DFT-PBE run on GaAlSb2 (010) surface [Cm, no. 8], 8.4 Å film finished: average distance from each atom to its closest neighbor = 2.739 Å, slab thickness d between the centres of the outermost atoms = 6.635 Å, shortest interatomic distance = 2.632 Å
DFT-PBEsol run on TiW2 (0001) surface [P-3m1, no. 164], 8.2 Å film finished: average distance from each atom to its closest neighbor = 2.571 Å, slab thickness d between the centres of the outermost atoms = 6.622 Å, shortest interatomic distance = 2.452 Å
DFT-PBEsol run on B2NP [R3m], (11-20) surface, 7.2 Å film finished: average distance from each atom to its closest neighbor = 1.630 Å, slab thickness d between the centres of the outermost atoms = 6.606 Å, shortest interatomic distance = 1.475 Å
PBE+D3(BJ) run on HfZrS4 [C2/m, no. 12], isolated sheet, 1 layer finished: average distance from each atom to its closest neighbor = 2.546 Å, thickness d from the bottommost to the topmost atom = 2.933 Å, unit-cell edge length a = 3.632 Å, unit-cell parameter b = 12.56 Å
DFT-PBEsol run on ScIrSi3 (100) surface [I4mm, no. 107], 6.1 Å film finished: average distance from each atom to its closest neighbor = 2.417 Å, slab thickness d between the centres of the outermost atoms = 4.335 Å, shortest interatomic distance = 2.250 Å
DFT-PBEsol run on MgZnO2 [Pmmn], (010) surface, 6.4 Å film finished: average distance from each atom to its closest neighbor = 2.102 Å, slab thickness d between the centres of the outermost atoms = 4.316 Å, shortest interatomic distance = 2.078 Å
DFT-PBE run on Ta [Im-3m], (001) surface, 5.0 Å film finished: average distance from each atom to its closest neighbor = 2.756 Å, slab thickness d between the centres of the outermost atoms = 2.892 Å, shortest interatomic distance = 2.756 Å
DFT-PBEsol run on SiO2 [I41/amd], (100) surface, 3.5 Å film finished: average distance from each atom to its closest neighbor = 1.689 Å, slab thickness d between the centres of the outermost atoms = 2.238 Å, shortest interatomic distance = 1.669 Å
DFT-PBE run on BePdF6 (11-20) surface [R-3, no. 148], 12.0 Å film finished: average distance from each atom to its closest neighbor = 1.744 Å, slab thickness d between the centres of the outermost atoms = 12.09 Å, shortest interatomic distance = 1.564 Å
DFT-PBEsol run on C54-TiSi2 (001) surface, 10.6 Å film finished: average distance from each atom to its closest neighbor = 2.509 Å, slab thickness d between the centres of the outermost atoms = 8.517 Å, shortest interatomic distance = 2.485 Å
DFT-PBE run on Ta2Si (101) surface [I4/mcm, no. 140], 3.9 Å film finished: average distance from each atom to its closest neighbor = 2.600 Å, slab thickness d between the centres of the outermost atoms = 2.444 Å, shortest interatomic distance = 2.526 Å
DFT-PBEsol run on HfO2, (101) film, about 9 Å thick, with S for the outermost O finished: average distance from each atom to its closest neighbor = 2.236 Å, thickness d from the bottommost to the topmost atom = 8.661 Å, nearest-neighbour distance from a substitution site to the rest of the slab = 2.536 Å
DFT-PBE run on CdZn4S4Se (11-20) surface [R3m, no. 160], 7.9 Å film finished: average distance from each atom to its closest neighbor = 2.340 Å, slab thickness d between the centres of the outermost atoms = 7.089 Å, shortest interatomic distance = 2.269 Å
DFT-r2SCAN run on CaFCl (11-20) surface [P6_3/mmc, no. 194], 3.9 Å film finished: average distance from each atom to its closest neighbor = 2.375 Å, slab thickness d between the centres of the outermost atoms = 2.482 Å, shortest interatomic distance = 2.130 Å
DFT-PBEsol run on La2SbBi (11-20) surface [R-3m, no. 166], 9.2 Å film finished: average distance from each atom to its closest neighbor = 3.151 Å, slab thickness d between the centres of the outermost atoms = 7.068 Å, shortest interatomic distance = 3.111 Å
DFT-r2SCAN run on VWSi4 (010) surface [Cmmm, no. 65], 7.8 Å film finished: average distance from each atom to its closest neighbor = 2.491 Å, slab thickness d between the centres of the outermost atoms = 6.233 Å, shortest interatomic distance = 2.469 Å
DFT-PBE run on CoPtNi, slab model of the (001) surface, about 13 Å thick ({0001} on the underlying hexagonal axes), with Al for the outermost Pt finished: average distance from each atom to its closest neighbor = 2.528 Å, thickness d from the bottommost to the topmost atom = 10.57 Å, nearest-neighbour distance from a substitution site to the rest of the slab = 2.574 Å
DFT-PBEsol run on CaMoO4, slab model of the (001) surface, about 8 Å thick, with Se for the outermost O finished: average distance from each atom to its closest neighbor = 1.994 Å, thickness d from the bottommost to the topmost atom = 9.194 Å, nearest-neighbour distance from a substitution site to the rest of the slab = 2.300 Å
DFT-PBEsol run on ReSb4 (010) surface [P-1, no. 2], 6.5 Å film finished: average distance from each atom to its closest neighbor = 2.609 Å, slab thickness d between the centres of the outermost atoms = 4.860 Å, shortest interatomic distance = 2.252 Å
PBE+D3(BJ) run on NiClI [R3m, no. 160], isolated sheet, 3 layers finished: average distance from each atom to its closest neighbor = 2.532 Å, thickness d from the bottommost to the topmost atom = 14.94 Å, average layer spacing d_avg = 6.058 Å
DFT (LDA) run on TaVF (010) surface [Cm, no. 8], 7.6 Å film finished: average distance from each atom to its closest neighbor = 2.087 Å, slab thickness d between the centres of the outermost atoms = 7.503 Å, shortest interatomic distance = 2.037 Å
DFT-PBEsol run on TiTaAl2 [Pmmm], (110) surface, 9.3 Å film finished: average distance from each atom to its closest neighbor = 2.754 Å, slab thickness d between the centres of the outermost atoms = 7.211 Å, shortest interatomic distance = 2.711 Å
PBE+D3(BJ) run on BO2N [Pmm2, no. 25], isolated sheet, 2 layers finished: average distance from each atom to its closest neighbor = 1.442 Å, thickness d from the bottommost to the topmost atom = 8.186 Å, average layer spacing d_avg = 5.559 Å
DFT-PBEsol run on vacancy-ordered double perovskite Rb2WCl6 (111) surface, 5.7 Å film finished: average distance from each atom to its closest neighbor = 2.582 Å, slab thickness d between the centres of the outermost atoms = 2.726 Å, shortest interatomic distance = 2.365 Å